vdW-DF2 gives (3-aminopropyl)triethoxysilane adsorbed on W(110), with half a layer of O in threefold hollows (2×1) (coverage 0.59 per nm², intact) a shortest N_ads–W_surf bond distance of 2.36 angstrom.